trigonal Y2GeCl2 (P-3m1) by HSE06+D3 => lattice constant a 4.067 Å, lattice constant c 9.372 Å, density 3.974 g/cm³, mean distance to the nearest neighbour 2.819 Å, mean spacing of the layers 9.372 Å